First-principles data

* MoTbO4Cl in C2/m, No. 12, p-type carriers: r²SCAN + SOC thermopower S with 1e+18 carriers/cm³ at 600 K 749 μV K⁻¹, thermopower S with 1e+19 carriers/cm³ at 600 K 550 μV K⁻¹, thermopower S with 1e+20 carriers/cm³ at 600 K 351 μV K⁻¹, thermopower S with 1e+21 carriers/cm³ at 600 K 143 μV K⁻¹
* K2B12H12 in Fm-3, No. 202, p-type carriers: HSE06 + SOC (remark: The holes are so heavy that they may hop rather than move in bands, which the calculation assumes) thermopower S with 1e+18 carriers/cm³ at 600 K 930 μV K⁻¹, thermopower S with 1e+19 carriers/cm³ at 600 K 732 μV K⁻¹, thermopower S with 1e+20 carriers/cm³ at 600 K 534 μV K⁻¹, thermopower S with 1e+21 carriers/cm³ at 600 K 336 μV K⁻¹
* AgCuZrTe3 in C2/m, electrons: r²SCAN + SOC (remark: The undoped crystal's own electrons and holes change the coefficient by 10 μV/K or more up to 10¹⁸ per cm³ at 300 K, up to 10¹⁹ at 600 K and up to 10²⁰ at 900 K, and the second set's often at heavier doping and lower temperature too. Those values, of which some even have their sign reversed, hang on the gap, and on giving electrons and holes the same relaxation time. r2SCAN usually makes a gap too narrow. HSE06 gives these bands a gap of 0.54 eV) thermopower S with 1e+18 carriers/cm³ at 600 K 7 μV K⁻¹, thermopower S with 1e+19 carriers/cm³ at 600 K -202 μV K⁻¹, thermopower S with 1e+20 carriers/cm³ at 600 K -233 μV K⁻¹, thermopower S with 1e+21 carriers/cm³ at 600 K -57 μV K⁻¹
* GaTaO4 in Cmmm, holes: r²SCAN + SOC thermopower S with 1e+18 carriers/cm³ at 600 K 662 μV K⁻¹, thermopower S with 1e+19 carriers/cm³ at 600 K 464 μV K⁻¹, thermopower S with 1e+20 carriers/cm³ at 600 K 271 μV K⁻¹, thermopower S with 1e+21 carriers/cm³ at 600 K 110 μV K⁻¹